First-principles data

1. La3Pt4Al2 (C2/m, #12): r²SCAN bare Drude plasma energy 3.57 eV, smallest principal value of unscreened ħω_p 2.92 eV, lowest volume plasmon energy Ep 12.55 eV, −ε1/ε2 at 633 nm 0.33, absorptance averaged over the solar spectrum in the opaque limit 42 %, T_lum (film thickness 10 nm) 35 %
2. Mg12In3Ga (P4/mmm, #123): r²SCAN bare Drude plasma energy 7.45 eV, smallest principal value of unscreened ħω_p 7.33 eV, lowest volume plasmon energy Ep 11.57 eV, −ε1/ε2 at 633 nm 1.7, absorptance averaged over the solar spectrum in the opaque limit 17 %, T_lum (film thickness 10 nm) 19 %
3. Pt7CuBi2Sb2 (I4/mmm, #139): r²SCAN bare Drude plasma energy 4.40 eV, smallest principal value of unscreened ħω_p 2.96 eV, lowest volume plasmon energy Ep 13.91 eV, −ε1/ε2 at 633 nm 0.52, absorptance averaged over the solar spectrum in the opaque limit 32 %, T_lum (film thickness 10 nm) 24 %
4. PuGa (Immm, #71): r²SCAN bare Drude plasma energy 2.56 eV, smallest principal value of unscreened ħω_p 2.31 eV, −ε1/ε2 at 633 nm 0.08, absorptance averaged over the solar spectrum in the opaque limit 41 %, T_lum (film thickness 10 nm) 22 %, ⟨ε2^inter⟩ (800–2500 nm) 42
5. Cr5Ir (P4/mmm, #123): r²SCAN bare Drude plasma energy 2.65 eV, smallest principal value of unscreened ħω_p 2.18 eV, lowest volume plasmon energy Ep 20.51 eV, absorptance averaged over the solar spectrum in the opaque limit 44 %, T_lum (film thickness 10 nm) 13 %, hyperbolic window width 0.00 eV
6. NdCo2Ge2 (I4/mmm, #139): r²SCAN bare Drude plasma energy 3.44 eV, lowest volume plasmon energy Ep 16.78 eV, absorptance averaged over the solar spectrum in the opaque limit 50 %, T_lum (film thickness 10 nm) 32 %, ⟨ε2^inter⟩ (800–2500 nm) 24
7. YbPd2Si2 (I4/mmm, #139): r²SCAN bare Drude plasma energy 4.45 eV, smallest principal value of unscreened ħω_p 4.29 eV, −ε1/ε2 at 633 nm 0.74, absorptance averaged over the solar spectrum in the opaque limit 36 %, T_lum (film thickness 10 nm) 42 %, ⟨ε2^inter⟩ (800–2500 nm) 37
8. Y2CuZn3Ga4 (P-4m2): r²SCAN bare Drude plasma energy 5.29 eV, smallest principal value of unscreened ħω_p 5.03 eV, lowest volume plasmon energy Ep 13.93 eV, −ε1/ε2 at 633 nm 0.05, absorptance averaged over the solar spectrum in the opaque limit 39 %, T_lum (film thickness 10 nm) 21 %
9. Zr3PdPtAuZn3 (P-6, #174): r²SCAN bare Drude plasma energy 3.26 eV, smallest principal value of unscreened ħω_p 2.16 eV, lowest volume plasmon energy Ep 13.46 eV, −ε1/ε2 at 633 nm 0.06, absorptance averaged over the solar spectrum in the opaque limit 42 %, T_lum (film thickness 10 nm) 19 %
10. ZrNiAl4 (Cmcm, #63): r²SCAN bare Drude plasma energy 3.25 eV, smallest principal value of unscreened ħω_p 3.01 eV, lowest volume plasmon energy Ep 16.67 eV, absorptance averaged over the solar spectrum in the opaque limit 41 %, T_lum (film thickness 10 nm) 15 %, hyperbolic window width 0.00 eV
11. Ba3Mg8Ag3 (Immm, #71): r²SCAN bare Drude plasma energy 3.36 eV, smallest principal value of unscreened ħω_p 3.05 eV, lowest volume plasmon energy Ep 8.94 eV, −ε1/ε2 at 633 nm 1.3, absorptance averaged over the solar spectrum in the opaque limit 28 %, T_lum (film thickness 10 nm) 41 %
12. ZrCuIn (P63mc, #186): r²SCAN bare Drude plasma energy 2.24 eV, smallest principal value of unscreened ħω_p 1.80 eV, lowest volume plasmon energy Ep 13.15 eV, absorptance averaged over the solar spectrum in the opaque limit 48 %, T_lum (film thickness 10 nm) 24 %, hyperbolic window width 0.00 eV
13. LaAgGa2Al4 (P4/mmm, #123): r²SCAN bare Drude plasma energy 3.79 eV, smallest principal value of unscreened ħω_p 3.16 eV, lowest volume plasmon energy Ep 13.77 eV, absorptance averaged over the solar spectrum in the opaque limit 40 %, T_lum (film thickness 10 nm) 20 %, hyperbolic window width 0.00 eV
14. Y6C2TeS3 (C2/m, #12): r²SCAN bare Drude plasma energy 2.94 eV, smallest principal value of unscreened ħω_p 2.16 eV, lowest volume plasmon energy Ep 16.77 eV, absorptance averaged over the solar spectrum in the opaque limit 67 %, T_lum (film thickness 10 nm) 59 %, hyperbolic window width 0.23 eV
15. Zr2Ni2Bi (P4/mbm): r²SCAN bare Drude plasma energy 3.20 eV, smallest principal value of unscreened ħω_p 2.53 eV, lowest volume plasmon energy Ep 16.04 eV, absorptance averaged over the solar spectrum in the opaque limit 41 %, T_lum (film thickness 10 nm) 18 %, hyperbolic window width 0.00 eV
16. PtCu3Zn4 (Pmma, #51): r²SCAN bare Drude plasma energy 7.06 eV, smallest principal value of unscreened ħω_p 6.60 eV, lowest volume plasmon energy Ep 13.26 eV, −ε1/ε2 at 633 nm 1.9, absorptance averaged over the solar spectrum in the opaque limit 21 %, T_lum (film thickness 10 nm) 40 %